Simulation summary

- BiSnO4 (I-4m2): optB88-vdW density of states within about 0.2 eV of the Fermi level 0.321 states/eV per atom
- Pt2YP2 (P4/nmm): SCAN density of states within about 0.2 eV of the Fermi level 0.208 states/eV per atom
- 1T-ZrTe2, [11-20] axis strained uniaxially by -1%: r2SCAN+D3(BJ) density of states within about 0.2 eV of the Fermi level 0.237 states/eV per atom, mean Fermi velocity 4.077 10⁵ m/s, energy relative to the unstrained cell 0.713 meV/atom, uniaxial stress, positive in tension -0.749 GPa
- MgNi2Al (P4/mmm): HSE06 density of states within about 0.2 eV of the Fermi level 0.368 states/eV per atom, mean Fermi velocity 6.399 10⁵ m/s
- ZnBiSbO (P4/nmm): PBEsol density of states within about 0.2 eV of the Fermi level 0.207 states/eV per atom
- ZnPtCoTi (F-43m), lattice parameters set to TiCoNiZn values: HSEsol density of states within about 0.2 eV of the Fermi level 0.225 states/eV per atom, spin polarisation near the Fermi level 96.44 %, shear modulus (Hill average) 117.3 GPa, Young's modulus (Hill average) 316.4 GPa, elastic constant C11 422.1 GPa, elastic constant C12 312.3 GPa
- Pd3Pt (Cmmm): HSE06 density of states within about 0.2 eV of the Fermi level 1.182 states/eV per atom, mean Fermi velocity 3.589 10⁵ m/s, shear modulus (Hill average) 40.73 GPa, Young's modulus (Hill average) 114.5 GPa, Poisson's ratio (Hill average) 0.406, longitudinal speed of sound in a polycrystal 4.230 km/s
- SnGaIrCa (Cmc2_1), at a pressure of 2 GPa: LDA density of states within about 0.2 eV of the Fermi level 0.481 states/eV per atom
- W2Zr2N3 (C2/m), [100] axis strained uniaxially by -1.6%: PBEsol density of states within about 0.2 eV of the Fermi level 0.261 states/eV per atom, energy relative to the unstrained cell 2.906 meV/atom, uniaxial stress, positive in tension -4.921 GPa
- Al3Pt4MgCa2 (P-4m2): r2SCAN density of states within about 0.2 eV of the Fermi level 0.426 states/eV per atom
- GaAlCoY (Cmc2_1): AM05+U+SOC density of states within about 0.2 eV of the Fermi level 0.759 states/eV per atom
- Sn2CoFeLa6 (I4mm), [100] axis strained uniaxially by -1%: r2SCAN density of states within about 0.2 eV of the Fermi level 0.592 states/eV per atom
- TaMoS4 (P-6m2), -1.5% [0001] uniaxial strain, lateral dimensions fixed: LDA density of states within about 0.2 eV of the Fermi level 0.412 states/eV per atom, energy relative to the unstrained cell 1.109 meV/atom, uniaxial stress, positive in tension -1.410 GPa
- Pt4Rh3Mo (I4/mmm): r2SCAN density of states within about 0.2 eV of the Fermi level 1.213 states/eV per atom
- Sc2ZnO (R-3m): r2SCAN density of states within about 0.2 eV of the Fermi level 0.541 states/eV per atom, mean Fermi velocity 3.903 10⁵ m/s, shear modulus (Hill average) 68.91 GPa, Young's modulus (Hill average) 170.9 GPa, elastic constant C11 206.1 GPa, elastic constant C12 55.97 GPa
- Ru2ErGeC (Cmcm): r2SCAN density of states within about 0.2 eV of the Fermi level 1.348 states/eV per atom, spin polarisation near the Fermi level -63.66 %, largest spin moment on one atom 2.741 μB
- Al2In3N4As (Imm2), biaxial ε∥ = +1.6%, (001) plane: r2SCAN density of states within about 0.2 eV of the Fermi level 0.079 states/eV per atom, energy relative to the unstrained cell 3.617 meV/atom, mean in-plane stress, positive in tension 2.345 GPa
- Ni2SSe2 (R-3m): PBEsol density of states within about 0.2 eV of the Fermi level 0.623 states/eV per atom
- B2Al2NP3 (P3m1), -1% uniaxial strain along [11-20]: PBEsol density of states within about 0.2 eV of the Fermi level 0.152 states/eV per atom, energy relative to the unstrained cell 0.973 meV/atom, uniaxial stress, positive in tension -2.304 GPa
- Cu2SrO3 (Cmmm), under +3.6% shear between [001] and [010]: vdW-DF density of states within about 0.2 eV of the Fermi level 0.315 states/eV per atom
- Cr2PdTe6 (P-31m), at 2 GPa: vdW-DF2 density of states within about 0.2 eV of the Fermi level 0.407 states/eV per atom, spin polarisation near the Fermi level 33.25 %, largest spin moment on one atom 2.660 μB
- MoTiZr2Si4 (Pm): PBEsol density of states within about 0.2 eV of the Fermi level 0.578 states/eV per atom
- TiZrW2C4 (P2/m): HSE06 density of states within about 0.2 eV of the Fermi level 0.228 states/eV per atom
- Al4GaY2Si (Amm2), ε_biax = +1.5% in the (001) plane, all other strains zero: LDA density of states within about 0.2 eV of the Fermi level 0.264 states/eV per atom